{"compound": "GaAl2BN4", "space_group": "Cm", "method": "HSE06@PBE", "calculated smallest direct gap [eV]": 4.768}